Calculated properties

pristine C54-TiSi2(001), reaction MoO2Cl2 → MoO2Cl* + Cl* at a full inhibitor layer of aniline (bound by aniline → C6H6N* + H*; 4.5 per nm²), 1.57 nm² periodic slab, gas held at 10 Pa by transition-state theory on rev-vdW-DF2//r2SCAN+rVV10 (remark: not checked against measurements; from a constrained structure, not a true saddle; other bonds change too; the slab has a lower form; the top may be a constrained point on the way into the layer; with estimated vibrations) -> log10(k_rev/s⁻¹) at 400 °C 3.3
adsorbate-free Ru (0001) facet, surface Ru atom (bonded to 9 Ru, and to C of the adsorbate; level with the adsorbate-free surface's top heavy atom; one of 4 alike) beside reacted Cr(CO)6 (split into C4CrO4 (on Ru) and 2 × CO (on Ru)), surface concentration Γ = 0.99 nm⁻² by r2SCAN+rVV10 (remark: other products may be lower) -> shortest Ru–Ru bond length 2.56 Å, d_max(Ru–Ru) 2.82 Å, length of the Ru-C bond to the adsorbed species 2.18 Å